Relaxed structures from a DFT study of interstitial Fe inside the layer in free-standing monolayer 1T-PtSe2

They can include metastable forms and reference structures, such as a clean host or a free molecule. Learned potentials proposed many of the starting structures, and made any amorphous part.

A slab (FePt25Se50, charge +2, net moment 4 μB), relaxed in r2SCAN+rVV10:
76
Lattice="18.4222 0 0 -9.2111 15.9541 0 0 0 19" pbc="T T F"
Se 2.175 1.122 7.943
Se 16.243 1.12 7.946
Pt -0.002 0.158 8.028
Se 9.206 13.715 8.016
Se 5.544 1.041 8.226
Se 9.209 1.044 8.232
Se 12.874 1.041 8.23
Se -0.004 4.205 8.163
Se 3.676 4.231 8.171
Se 14.74 4.23 8.174
Se 7.369 4.254 8.176
Se 11.049 4.253 8.177
Se -1.835 7.443 8.185
Se 1.829 7.443 8.185
Se 5.517 7.463 8.171
Se 9.208 7.476 8.162
Se 12.9 7.462 8.17
Se -0.003 10.639 8.234
Se -3.673 10.659 8.216
Se 3.668 10.66 8.219
Se 7.367 10.7 8.182
Se 11.048 10.7 8.18
Se -5.511 13.852 8.226
Se 5.506 13.852 8.23
Se -1.839 13.818 8.262
Se 1.834 13.818 8.264
Pt 1.851 3.142 9.493
Pt 16.566 3.144 9.497
Pt 5.532 3.194 9.511
Pt 9.208 3.198 9.518
Pt 12.884 3.194 9.514
Pt -0.003 6.346 9.498
Pt 3.683 6.373 9.493
Pt 7.37 6.396 9.488
Pt 11.047 6.396 9.488
Pt 14.733 6.373 9.494
Pt -5.536 9.59 9.506
Pt -1.846 9.559 9.537
Pt 1.84 9.559 9.538
Pt 5.53 9.59 9.508
Pt 9.208 9.606 9.492
Pt -7.386 12.816 9.527
Pt 7.379 12.816 9.53
Pt 3.711 0.009 9.574
Pt 14.707 0.009 9.579
Pt -3.688 12.765 9.576
Pt -0.003 12.75 9.585
Pt 3.683 12.766 9.579
Pt -1.837 15.95 9.576
Pt 1.832 15.95 9.578
Fe -0.004 0.027 10.47
Se -1.858 5.276 10.807
Se 1.852 5.275 10.805
Se 5.535 5.326 10.817
Se 9.208 5.339 10.817
Se 12.881 5.327 10.819
Se -3.708 8.491 10.829
Se -0.003 8.462 10.846
Se 3.702 8.49 10.831
Se 7.381 8.521 10.813
Se 11.036 8.521 10.812
Se 9.209 11.726 10.847
Se 3.698 2.147 10.87
Se 14.719 2.148 10.874
Se 7.369 2.153 10.861
Se 11.046 2.153 10.863
Se -5.565 11.7 10.852
Se -1.856 11.672 10.892
Se 1.849 11.672 10.894
Se 5.559 11.699 10.857
Se -3.678 14.889 10.918
Se -0.003 14.884 10.916
Se 3.672 14.89 10.921
Se -0.002 2.334 11.031
Se -7.199 14.813 11.052
Se 7.193 14.811 11.057

A slab (FePt25Se50, charge +2, net moment 6 μB), relaxed in r2SCAN+rVV10:
76
Lattice="18.4222 0 0 -9.2111 15.9541 0 0 0 19" pbc="T T F"
Se 16.348 1.307 7.932
Se 1.979 1.121 8.014
Se 9.323 13.549 7.967
Pt 9.093 15.917 8.027
Se 5.482 1.035 8.194
Se 9.2 1.048 8.185
Se 12.914 1.071 8.185
Se 3.636 4.223 8.187
Se 7.343 4.242 8.167
Se -0.029 4.251 8.225
Se 11.048 4.257 8.175
Se 14.74 4.278 8.217
Se 1.818 7.448 8.219
Se 5.506 7.449 8.178
Se 9.208 7.45 8.175
Se 12.907 7.457 8.217
Se 0.003 10.639 8.24
Se 11.076 10.639 8.221
Se 3.683 10.654 8.198
Se 7.388 10.664 8.182
Se -5.53 13.804 8.235
Se -1.849 13.806 8.231
Se 1.852 13.822 8.203
Se 5.568 13.859 8.186
Se -1.835 7.457 8.251
Se -3.669 10.64 8.257
Pt 11.06 0.007 9.511
Pt 14.764 0.038 9.519
Pt 1.809 3.148 9.529
Pt 5.503 3.178 9.501
Pt 9.196 3.19 9.494
Pt 12.883 3.202 9.514
Pt 3.672 6.369 9.513
Pt 7.357 6.376 9.491
Pt 11.044 6.382 9.511
Pt 1.857 9.579 9.544
Pt 5.537 9.583 9.503
Pt 9.213 9.568 9.513
Pt 3.716 12.785 9.518
Pt 7.418 12.789 9.513
Pt -5.563 15.943 9.54
Pt -1.856 15.951 9.524
Pt 16.548 3.216 9.569
Pt -3.688 6.394 9.561
Pt -0.004 6.378 9.57
Pt -5.519 9.568 9.564
Pt -1.83 9.578 9.581
Pt 11.067 12.734 9.575
Pt -3.682 12.761 9.583
Pt 0.014 12.771 9.551
Fe 0.003 0 10.463
Se 7.353 2.138 10.826
Se 11.039 2.14 10.827
Se 5.524 5.304 10.82
Se 9.194 5.314 10.818
Se 3.712 8.501 10.837
Se 7.371 8.499 10.822
Se 5.574 11.714 10.821
Se 0.008 14.916 10.849
Se 3.712 14.925 10.828
Se 3.667 2.119 10.857
Se 14.705 2.146 10.877
Se -1.856 5.328 10.9
Se 1.855 5.284 10.852
Se 12.87 5.318 10.853
Se -3.682 8.51 10.902
Se 0.026 8.509 10.891
Se 11.037 8.495 10.854
Se -5.52 11.684 10.912
Se -1.823 11.715 10.899
Se 1.883 11.719 10.86
Se 9.21 11.678 10.876
Se -3.696 14.915 10.871
Se 7.198 14.803 11.029
Se -0.032 2.322 11.055
Se -7.211 14.773 11.068

A slab (FePt25Se50, charge +2, net moment 4 μB), relaxed in r2SCAN+rVV10:
76
Lattice="18.4222 0 0 -9.2111 15.9541 0 0 0 19" pbc="T T F"
Se 16.351 1.307 7.842
Se 9.305 13.506 7.845
Se 12.896 1.04 8.126
Se 11.001 4.227 8.095
Se 14.712 4.296 8.069
Se 9.163 7.41 8.094
Se 12.884 7.438 8.077
Se 7.349 10.645 8.126
Se 11.076 10.592 8.069
Se 5.563 13.845 8.105
Se 9.186 1.03 8.192
Se 7.28 4.201 8.205
Se 0.033 4.29 8.242
Se 5.487 7.439 8.19
Se -1.815 7.47 8.17
Se 1.841 7.462 8.229
Se -3.65 10.648 8.17
Se 0.027 10.652 8.207
Se 3.693 10.657 8.187
Se -5.483 13.838 8.246
Se -1.83 13.817 8.23
Se 1.865 13.823 8.186
Se 5.425 1.027 8.319
Se 3.606 4.187 8.315
Fe 8.511 15.552 8.703
Se 1.54 0.891 8.807
Pt 14.792 0.052 9.417
Pt 12.871 3.202 9.402
Pt 11.028 6.365 9.403
Pt 14.715 6.405 9.431
Pt 9.209 9.542 9.402
Pt 12.905 9.539 9.431
Pt 7.44 12.777 9.419
Pt 11.078 0.007 9.491
Pt 9.183 3.177 9.481
Pt 16.525 3.278 9.456
Pt 7.344 6.362 9.48
Pt -1.825 9.583 9.512
Pt 1.866 9.597 9.536
Pt 5.546 9.588 9.491
Pt 11.099 12.669 9.459
Pt 0.033 12.772 9.536
Pt 3.734 12.791 9.49
Pt 5.484 3.166 9.614
Pt -0.006 6.421 9.554
Pt 3.672 6.386 9.559
Pt -3.655 12.738 9.555
Pt -1.846 15.94 9.561
Pt 1.76 3.224 9.718
Pt -5.544 15.866 9.724
Se 12.867 5.318 10.726
Se 11.04 8.482 10.725
Se 11.063 2.154 10.781
Se 14.706 2.167 10.752
Se 9.209 5.315 10.774
Se -1.91 5.365 10.813
Se -3.697 8.501 10.794
Se 3.721 8.534 10.849
Se 7.397 8.501 10.78
Se -5.521 11.615 10.813
Se 9.228 11.646 10.754
Se 1.906 11.737 10.845
Se 5.612 11.751 10.794
Se 0.041 14.91 10.848
Se 3.776 14.938 10.792
Se 7.444 14.93 10.824
Pt 0.451 0.261 10.923
Se 7.38 2.125 10.878
Se 5.531 5.328 10.877
Se 1.833 5.384 10.917
Se 0.01 8.546 10.866
Se -1.806 11.69 10.866
Se -3.633 14.849 10.919
Se 3.661 2.116 11.035
Se -0.234 2.545 11.155
Se -7.129 14.476 11.158

A slab (FePt25Se50, charge +2, net moment 6 μB), relaxed in r2SCAN+rVV10:
76
Lattice="18.4222 0 0 -9.2111 15.9541 0 0 0 19" pbc="T T F"
Se 16.327 1.291 7.864
Se 9.286 13.489 7.862
Se 12.873 1.054 8.117
Se 10.996 4.235 8.112
Se 14.702 4.305 8.092
Se 9.172 7.398 8.107
Se 12.882 7.433 8.114
Se 7.352 10.617 8.111
Se 11.083 10.575 8.088
Se 5.532 13.831 8.101
Se 9.182 1.042 8.185
Se 7.285 4.202 8.214
Se 0.032 4.291 8.238
Se 5.499 7.43 8.179
Se -1.83 7.463 8.188
Se 1.837 7.458 8.223
Se -3.662 10.637 8.189
Se 0.011 10.642 8.208
Se 3.68 10.643 8.177
Se -5.482 13.835 8.246
Se -1.836 13.815 8.228
Se 1.845 13.82 8.179
Se 5.442 1.039 8.317
Se 3.626 4.195 8.311
Se 1.587 0.917 8.827
Fe 8.452 15.511 8.767
Pt 14.741 0.037 9.416
Pt 12.869 3.206 9.417
Pt 11.03 6.364 9.436
Pt 9.212 9.536 9.411
Pt 7.404 12.744 9.411
Pt 11.064 0.005 9.485
Pt 9.184 3.178 9.493
Pt 16.531 3.261 9.455
Pt 7.348 6.36 9.489
Pt 14.718 6.4 9.47
Pt 12.903 9.541 9.469
Pt -1.831 9.577 9.53
Pt 1.858 9.59 9.535
Pt 5.539 9.577 9.48
Pt 11.089 12.678 9.458
Pt 0.024 12.766 9.537
Pt 3.711 12.777 9.485
Pt 5.488 3.168 9.623
Pt -0.003 6.418 9.557
Pt 3.681 6.393 9.55
Pt -3.656 12.739 9.562
Pt -1.837 15.942 9.557
Pt 1.777 3.252 9.714
Pt -5.511 15.863 9.724
Se 9.214 11.648 10.748
Se 11.063 2.146 10.788
Se 14.705 2.153 10.752
Se -1.885 5.345 10.833
Se 9.208 5.314 10.797
Se 12.871 5.313 10.766
Se -3.691 8.502 10.834
Se 3.717 8.537 10.846
Se 7.392 8.504 10.782
Se 11.038 8.485 10.762
Se -5.525 11.642 10.835
Se 1.892 11.727 10.846
Se 5.585 11.729 10.786
Se 3.742 14.923 10.79
Pt 0.394 0.228 10.868
Se 7.386 2.12 10.885
Se 5.531 5.338 10.882
Se 1.847 5.406 10.92
Se 0.011 8.542 10.876
Se -1.806 11.689 10.878
Se -3.608 14.846 10.927
Se 0.041 14.902 10.85
Se 7.329 14.86 10.873
Se 3.667 2.119 11.031
Se -0.192 2.53 11.136
Se -7.121 14.515 11.138

A slab (FePt25Se50, net moment 6 μB), relaxed in r2SCAN+rVV10:
76
Lattice="18.4222 0 0 -9.2111 15.9541 0 0 0 19" pbc="T T F"
Se 16.316 1.332 7.98
Se 9.312 13.464 7.981
Pt 9.011 15.839 8.007
Se 1.938 1.118 8.085
Se 5.493 1.04 8.213
Se 9.202 1.062 8.198
Se 12.899 1.077 8.202
Se 3.648 4.236 8.212
Se 7.351 4.244 8.2
Se -0.022 4.272 8.246
Se 11.046 4.263 8.209
Se 14.733 4.305 8.247
Se 1.831 7.447 8.23
Se 5.521 7.438 8.198
Se 9.215 7.434 8.209
Se 0.002 10.637 8.236
Se 3.693 10.641 8.202
Se 7.382 10.632 8.203
Se 11.095 10.607 8.248
Se -5.522 13.799 8.246
Se -1.846 13.816 8.23
Se 1.85 13.831 8.202
Se 5.566 13.85 8.193
Se 12.904 7.45 8.254
Se -1.844 7.456 8.272
Se -3.676 10.629 8.272
Pt 11.056 0.007 9.523
Pt 14.747 0.034 9.512
Pt 1.816 3.175 9.542
Pt 5.505 3.178 9.525
Pt 9.199 3.188 9.525
Pt 12.885 3.204 9.537
Pt 3.678 6.374 9.533
Pt 7.361 6.372 9.525
Pt 1.856 9.581 9.545
Pt 5.534 9.571 9.523
Pt 9.218 9.557 9.537
Pt 0.014 12.77 9.546
Pt 3.707 12.776 9.516
Pt 7.403 12.754 9.513
Pt -5.553 15.939 9.543
Pt -1.851 15.952 9.534
Pt -1.872 3.24 9.57
Pt -3.685 6.401 9.599
Pt 0.003 6.392 9.581
Pt 11.048 6.378 9.552
Pt -5.51 9.562 9.599
Pt -1.827 9.581 9.59
Pt -7.34 12.713 9.572
Pt -3.673 12.76 9.581
Fe 9.194 15.944 10.38
Se 7.355 2.128 10.847
Se 11.043 2.13 10.849
Se 5.52 5.305 10.847
Se 7.367 8.498 10.849
Se 5.542 11.705 10.84
Se 3.697 14.901 10.84
Se 3.662 2.114 10.853
Se 14.718 2.139 10.867
Se 1.852 5.314 10.88
Se 9.196 5.309 10.858
Se 12.879 5.315 10.889
Se -1.836 5.352 10.936
Se -3.663 8.521 10.936
Se 0.029 8.524 10.899
Se 3.699 8.509 10.856
Se 11.043 8.496 10.889
Se -5.493 11.688 10.937
Se -1.814 11.717 10.899
Se 1.874 11.717 10.856
Se 9.211 11.676 10.868
Se -3.682 14.9 10.881
Se 0.007 14.903 10.857
Se -0.028 2.308 11.019
Se -7.225 14.776 11.02
Se 7.2 14.793 11.004

A slab (FePt25Se50, net moment 4 μB), relaxed in r2SCAN+rVV10:
76
Lattice="18.4222 0 0 -9.2111 15.9541 0 0 0 19" pbc="T T F"
Se 2.016 1.164 8.004
Se 16.436 1.188 7.982
Se 9.247 13.641 7.982
Se 12.899 1.054 8.129
Se 11.026 4.237 8.109
Se 0.001 4.28 8.136
Se 14.703 4.27 8.068
Se 9.182 7.43 8.109
Se 12.875 7.434 8.07
Se -1.83 7.461 8.116
Se -3.665 10.64 8.116
Se 0.019 10.648 8.149
Se 7.363 10.645 8.129
Se 11.049 10.599 8.069
Se -5.505 13.815 8.137
Se 5.514 1.053 8.169
Se 9.206 1.051 8.153
Se 3.668 4.25 8.169
Se 7.337 4.237 8.153
Se 5.513 7.448 8.153
Se 1.848 7.458 8.159
Se 3.695 10.653 8.163
Se -1.829 13.826 8.159
Se 1.862 13.828 8.163
Se 5.556 13.844 8.158
Fe 0.011 0.007 8.61
Pt -1.874 3.247 9.433
Pt 12.886 3.196 9.426
Pt 11.039 6.374 9.416
Pt 14.722 6.396 9.407
Pt 9.21 9.562 9.426
Pt 12.9 9.552 9.407
Pt -7.336 12.708 9.433
Pt 11.067 0.003 9.476
Pt 14.773 0.018 9.469
Pt 1.806 3.197 9.493
Pt 5.504 3.178 9.492
Pt 9.197 3.184 9.463
Pt -0.005 6.399 9.468
Pt 3.678 6.384 9.486
Pt 7.356 6.374 9.463
Pt -1.834 9.578 9.454
Pt 1.854 9.585 9.482
Pt 5.536 9.584 9.476
Pt -3.673 12.751 9.469
Pt 0.016 12.768 9.482
Pt 3.712 12.779 9.486
Pt 7.401 12.785 9.469
Pt -5.54 15.92 9.493
Pt -1.844 15.948 9.487
Se 12.889 5.328 10.734
Se 11.058 8.499 10.734
Se 3.642 2.104 10.814
Se 7.361 2.123 10.807
Se 11.059 2.14 10.779
Se 14.734 2.16 10.762
Se 1.828 5.321 10.804
Se 5.519 5.314 10.806
Se 9.211 5.318 10.772
Se -1.882 5.351 10.757
Se -3.689 8.506 10.753
Se -0.001 8.521 10.796
Se 3.692 8.518 10.811
Se 7.382 8.508 10.779
Se -5.519 11.649 10.758
Se -1.832 11.693 10.797
Se 1.864 11.713 10.809
Se 5.57 11.722 10.798
Se 9.238 11.681 10.762
Se -3.689 14.877 10.805
Se 0.012 14.893 10.811
Se 3.725 14.918 10.798
Se 7.267 14.832 10.94
Pt 0.191 0.111 10.989
Se -0.112 2.484 11.018
Se -7.117 14.616 11.018

A slab (FePt25Se50, charge +1, net moment 5 μB), relaxed in r2SCAN+rVV10:
76
Lattice="18.4222 0 0 -9.2111 15.9541 0 0 0 19" pbc="T T F"
Se 1.87 1.079 8.043
Se 16.369 1.39 7.965
Se 9.389 13.482 7.968
Se 9.199 1.055 8.149
Se 7.337 4.235 8.149
Se 5.514 7.438 8.149
Se 5.582 13.858 8.148
Pt 8.984 15.824 8.074
Se 5.46 1.024 8.157
Se 12.924 1.086 8.163
Se 3.618 4.215 8.157
Se -0.048 4.283 8.224
Se 11.048 4.263 8.176
Se 14.733 4.321 8.24
Se 9.217 7.435 8.176
Se 1.817 7.451 8.199
Se 12.91 7.452 8.247
Se 0.002 10.636 8.222
Se 3.693 10.648 8.161
Se 7.404 10.648 8.162
Se 11.109 10.597 8.24
Se -5.525 13.77 8.224
Se -1.849 13.801 8.199
Se 1.858 13.827 8.161
Se -1.845 7.464 8.274
Se -3.668 10.623 8.274
Pt 11.064 0.012 9.47
Pt 14.778 0.043 9.479
Pt 1.783 3.15 9.498
Pt 5.485 3.166 9.468
Pt 9.189 3.185 9.477
Pt 12.883 3.207 9.512
Pt 3.671 6.364 9.481
Pt 7.353 6.365 9.476
Pt 11.043 6.375 9.527
Pt 1.864 9.584 9.517
Pt 5.543 9.574 9.47
Pt 9.22 9.552 9.512
Pt 0.022 12.775 9.517
Pt 3.722 12.784 9.472
Pt 7.427 12.775 9.48
Pt -5.59 15.921 9.499
Pt -1.863 15.95 9.481
Pt -1.883 3.263 9.58
Pt -3.688 6.408 9.599
Pt 0.002 6.396 9.571
Pt -5.504 9.555 9.599
Pt -1.819 9.585 9.592
Pt -7.326 12.691 9.58
Pt -3.669 12.756 9.571
Fe 9.19 15.942 10.483
Se 3.639 2.1 10.805
Se 7.338 2.127 10.79
Se 11.033 2.129 10.805
Se 1.862 5.286 10.831
Se 5.512 5.29 10.79
Se 9.182 5.3 10.814
Se 3.717 8.498 10.804
Se 7.362 8.489 10.805
Se 1.894 11.729 10.821
Se 5.571 11.709 10.784
Se -3.701 14.921 10.832
Se 0.008 14.923 10.805
Se 3.715 14.923 10.783
Se 14.708 2.14 10.858
Se 12.867 5.311 10.875
Se -1.837 5.359 10.939
Se -3.66 8.522 10.941
Se 0.048 8.525 10.888
Se 11.034 8.486 10.874
Se -5.487 11.682 10.939
Se -1.803 11.731 10.888
Se 9.208 11.666 10.858
Se -0.04 2.324 11.035
Se -7.218 14.757 11.035
Se 7.183 14.782 11.016

A slab (FePt25Se50, charge +1, net moment 3 μB), relaxed in r2SCAN+rVV10:
76
Lattice="18.4222 0 0 -9.2111 15.9541 0 0 0 19" pbc="T T F"
Pt 0 0.001 7.987
Se 2.083 1.204 7.981
Se 16.338 1.205 7.981
Se 9.212 13.548 7.981
Se 5.519 1.053 8.2
Se 9.212 1.055 8.197
Se 12.903 1.053 8.201
Se 0 4.246 8.211
Se 3.669 4.254 8.201
Se 7.365 4.253 8.181
Se 11.058 4.253 8.182
Se 14.753 4.255 8.203
Se -1.833 7.447 8.223
Se 1.833 7.448 8.222
Se 5.518 7.451 8.196
Se 9.212 7.451 8.181
Se 12.905 7.451 8.197
Se -3.678 10.643 8.222
Se 0 10.637 8.229
Se 3.678 10.643 8.221
Se 7.362 10.651 8.198
Se 11.061 10.651 8.199
Se -5.533 13.832 8.208
Se -1.844 13.82 8.221
Se 1.845 13.82 8.221
Se 5.533 13.833 8.208
Pt 3.68 0.009 9.529
Pt 7.368 0 9.531
Pt 11.055 0.001 9.532
Pt 14.744 0.01 9.529
Pt 1.846 3.181 9.531
Pt 5.526 3.192 9.512
Pt 9.211 3.192 9.509
Pt 12.896 3.191 9.514
Pt 16.576 3.182 9.531
Pt -3.683 6.382 9.533
Pt 0 6.374 9.549
Pt 3.683 6.381 9.532
Pt 7.369 6.383 9.508
Pt 11.053 6.383 9.509
Pt -5.526 9.576 9.531
Pt 5.527 9.576 9.531
Pt 9.211 9.575 9.51
Pt -3.69 12.768 9.547
Pt 3.691 12.768 9.547
Pt 7.379 12.766 9.527
Pt 11.043 12.765 9.528
Pt -1.842 9.573 9.551
Pt 1.843 9.573 9.55
Pt 0.001 12.764 9.55
Fe 0.002 0.001 10.41
Se 7.369 2.138 10.839
Se 11.053 2.138 10.84
Se 5.536 5.315 10.839
Se 9.211 5.32 10.83
Se 12.886 5.315 10.84
Se 7.378 8.506 10.838
Se 11.045 8.506 10.838
Se 3.693 2.132 10.858
Se 14.731 2.132 10.859
Se -1.849 5.309 10.866
Se 1.85 5.309 10.866
Se -3.692 8.506 10.865
Se 0.001 8.502 10.874
Se 3.692 8.506 10.864
Se -5.538 11.701 10.864
Se -1.849 11.705 10.873
Se 1.85 11.705 10.874
Se 5.539 11.701 10.864
Se 9.211 11.692 10.856
Se -3.689 14.902 10.864
Se 0 14.9 10.864
Se 3.69 14.902 10.864
Se 0 2.319 11.019
Se -7.202 14.796 11.019
Se 7.205 14.798 11.016

A slab (FePt25Se50, charge +1, net moment 5 μB), relaxed in r2SCAN+rVV10:
76
Lattice="18.4222 0 0 -9.2111 15.9541 0 0 0 19" pbc="T T F"
Se 16.361 1.265 7.891
Se 9.277 13.536 7.892
Se 9.192 1.048 8.144
Se 12.883 1.049 8.095
Se 11.01 4.237 8.073
Se 14.711 4.285 8.054
Se 5.504 7.436 8.144
Se 9.175 7.415 8.073
Se 12.88 7.436 8.053
Se -1.825 7.461 8.128
Se -3.662 10.642 8.128
Se 3.684 10.645 8.146
Se 7.351 10.631 8.095
Se 11.067 10.596 8.054
Se 1.85 13.82 8.146
Se 5.529 13.827 8.097
Se 7.303 4.216 8.169
Se 0.034 4.282 8.22
Se 1.842 7.456 8.181
Se 0.017 10.645 8.158
Se -5.485 13.841 8.22
Se -1.832 13.82 8.181
Se 5.459 1.05 8.27
Se 3.639 4.201 8.27
Se 1.613 0.93 8.817
Fe 8.463 15.522 8.878
Pt 14.737 0.027 9.413
Pt 12.871 3.199 9.387
Pt 16.527 3.266 9.445
Pt 11.033 6.369 9.387
Pt 14.714 6.401 9.404
Pt 9.207 9.546 9.388
Pt 12.902 9.541 9.404
Pt 7.392 12.748 9.414
Pt 11.093 12.679 9.445
Pt 11.063 0.003 9.453
Pt 9.193 3.183 9.452
Pt -0.007 6.42 9.51
Pt 3.682 6.395 9.513
Pt 7.353 6.368 9.452
Pt -1.833 9.577 9.466
Pt 1.855 9.589 9.49
Pt 5.535 9.579 9.453
Pt -3.654 12.736 9.51
Pt 0.021 12.764 9.491
Pt 3.704 12.773 9.463
Pt -1.831 15.944 9.513
Pt 5.507 3.179 9.573
Pt 1.794 3.258 9.682
Pt -5.492 15.877 9.682
Se 14.697 2.156 10.735
Se 12.873 5.319 10.71
Se 11.044 8.487 10.71
Se 9.216 11.649 10.735
Se 7.394 2.122 10.84
Se 11.059 2.144 10.753
Se 5.535 5.341 10.84
Se 9.213 5.318 10.754
Se -1.905 5.367 10.782
Se -3.696 8.501 10.76
Se -0.001 8.544 10.82
Se 3.708 8.535 10.809
Se 7.387 8.505 10.753
Se -5.514 11.619 10.782
Se -1.811 11.68 10.82
Se 1.877 11.719 10.808
Se 5.569 11.719 10.77
Se 0.035 14.896 10.809
Se 3.723 14.916 10.77
Pt 0.508 0.292 10.893
Se 1.842 5.417 10.88
Se -3.598 14.84 10.88
Se 7.296 14.848 10.883
Se 3.693 2.132 10.992
Se -0.188 2.563 11.108
Se -7.084 14.508 11.109

A slab (FePt25Se50, charge +1, net moment 5 μB), relaxed in HSE06:
76
Lattice="18.4601 0 0 -9.23 15.9869 0 0 0 19" pbc="T T F"
Se 16.406 1.409 7.971
Se 9.423 13.505 7.973
Se 1.846 1.065 8.058
Se 9.215 1.055 8.149
Se 7.349 4.243 8.146
Se 5.522 7.453 8.149
Se 5.588 13.884 8.146
Pt 8.976 15.842 8.052
Se 5.462 1.022 8.16
Se 12.952 1.091 8.161
Se 3.617 4.219 8.16
Se -0.051 4.297 8.242
Se 11.071 4.273 8.175
Se 14.768 4.33 8.25
Se 1.816 7.468 8.208
Se 9.236 7.452 8.176
Se -0.001 10.657 8.235
Se 3.697 10.669 8.164
Se 7.42 10.672 8.161
Se -5.534 13.794 8.243
Se -1.855 13.825 8.208
Se 1.858 13.854 8.164
Se -1.849 7.482 8.29
Se 12.938 7.47 8.254
Se -3.675 10.645 8.29
Se 11.133 10.626 8.25
Pt 11.085 0.013 9.448
Pt 5.494 3.172 9.446
Pt 5.554 9.594 9.448
Pt 14.803 0.045 9.454
Pt 1.782 3.162 9.491
Pt 9.207 3.191 9.451
Pt 12.908 3.215 9.492
Pt 3.677 6.376 9.461
Pt 7.367 6.378 9.451
Pt 11.065 6.388 9.506
Pt 1.867 9.604 9.504
Pt 9.238 9.572 9.492
Pt 0.021 12.802 9.504
Pt 3.728 12.81 9.452
Pt 7.44 12.798 9.454
Pt -5.6 15.949 9.492
Pt -1.869 15.983 9.461
Pt -1.887 3.276 9.577
Pt -3.697 6.423 9.588
Pt 0.001 6.413 9.565
Pt -5.516 9.574 9.588
Pt -1.823 9.605 9.586
Pt -7.336 12.715 9.577
Pt -3.675 12.781 9.565
Fe -0.001 -0.001 10.472
Se 7.352 2.134 10.744
Se 5.524 5.3 10.744
Se 5.586 11.737 10.738
Se 3.727 14.956 10.738
Se 3.648 2.106 10.767
Se 11.053 2.135 10.759
Se 14.733 2.142 10.819
Se 1.868 5.294 10.794
Se 9.198 5.311 10.767
Se 12.889 5.322 10.835
Se 3.727 8.514 10.763
Se 7.376 8.505 10.759
Se 11.053 8.502 10.835
Se 9.221 11.688 10.819
Se 1.9 11.755 10.785
Se -3.711 14.957 10.794
Se 0.007 14.958 10.763
Se -1.845 5.376 10.912
Se -3.67 8.539 10.91
Se 0.05 8.546 10.86
Se -5.497 11.701 10.912
Se -1.804 11.757 10.86
Se -0.04 2.353 11.028
Se -7.212 14.776 11.029
Se 7.198 14.814 10.972

A slab (FePt25Se50, charge +1, net moment 3 μB), relaxed in HSE06:
76
Lattice="18.4601 0 0 -9.23 15.9869 0 0 0 19" pbc="T T F"
Pt 0 0.002 7.956
Se 2.089 1.206 8.041
Se 16.37 1.206 8.041
Se 9.23 13.577 8.04
Se 7.381 4.261 8.233
Se 11.081 4.261 8.234
Se 9.231 7.465 8.232
Se 5.529 1.053 8.255
Se 9.231 1.054 8.252
Se 12.932 1.053 8.256
Se 0 4.259 8.271
Se 3.676 4.261 8.255
Se 14.784 4.261 8.256
Se -1.836 7.464 8.281
Se 1.837 7.465 8.28
Se 5.528 7.467 8.251
Se 12.933 7.467 8.251
Se -3.683 10.664 8.28
Se 0 10.658 8.291
Se 3.683 10.664 8.28
Se 7.378 10.674 8.253
Se 11.083 10.674 8.253
Se -1.846 13.845 8.28
Se 1.847 13.845 8.281
Se -5.54 13.858 8.27
Se 5.541 13.858 8.27
Pt 5.539 3.198 9.544
Pt 9.231 3.198 9.539
Pt 12.922 3.198 9.546
Pt 7.385 6.395 9.537
Pt 11.076 6.395 9.538
Pt 9.23 9.592 9.542
Pt 3.694 0.007 9.567
Pt 7.384 -0.001 9.566
Pt 11.077 -0.001 9.566
Pt 14.767 0.006 9.567
Pt 1.852 3.194 9.568
Pt 16.609 3.194 9.568
Pt -3.691 6.394 9.566
Pt 0.001 6.39 9.586
Pt 3.691 6.394 9.565
Pt -5.537 9.594 9.564
Pt -1.846 9.592 9.589
Pt 1.846 9.592 9.589
Pt 5.538 9.594 9.564
Pt -3.695 12.792 9.585
Pt 0.001 12.789 9.589
Pt 3.696 12.792 9.586
Pt 7.389 12.786 9.565
Pt 11.071 12.786 9.565
Fe 0 0.001 10.402
Se 7.386 2.143 10.849
Se 11.075 2.143 10.85
Se 5.549 5.325 10.848
Se 9.23 5.33 10.836
Se 12.912 5.325 10.849
Se 7.394 8.52 10.847
Se 11.067 8.52 10.847
Se 3.704 2.138 10.87
Se 14.758 2.137 10.871
Se -1.854 5.318 10.878
Se 1.855 5.318 10.878
Se -3.702 8.521 10.877
Se 0.001 8.519 10.892
Se 3.703 8.521 10.876
Se -5.552 11.723 10.877
Se -1.852 11.727 10.892
Se 1.853 11.727 10.892
Se 5.553 11.723 10.876
Se 9.23 11.712 10.867
Se -3.698 14.934 10.877
Se 0 14.932 10.877
Se 3.698 14.933 10.878
Se 0.001 2.331 11.044
Se -7.214 14.823 11.041
Se 7.213 14.822 11.042
